compound, case, method, remark, result
low-k organosilicate glass (SiCOH) with a 1:1 CH3:Si ratio (Si22C22O33H66 supercell), one N2 molecule, r2SCAN on r2SCAN+rVV10 geometries, not checked against measurements; the glass is a bond-switching model, "ΔE_sol (free gas → lowest-energy site, negative if exothermic, median over 5 cells) -0.01 eV"
hydroxylated α-cristobalite SiO2(101) with 4.9 single silanols per nm², "reaction O-Hf(C5H5)(NMe2)2* + NH3 → O-Hf(NH2)(NMe2)2* + CpH (co-reactant's ligand exchange; following O-H* + HfCp(NMe2)3 → O-Hf(C5H5)(NMe2)2* + HNMe2; the grafted Hf is bonded to one O of the surface), 1.63 nm² surface cell", r2SCAN+rVV10, -, QTAIM (Bader) charge of the reacting Hf atom at the transition state 2.55 e; QTAIM (Bader) charge of the reacting N atom at the transition state -1.29 e; QTAIM (Bader) charge of the reacting H atom at the transition state 0.34 e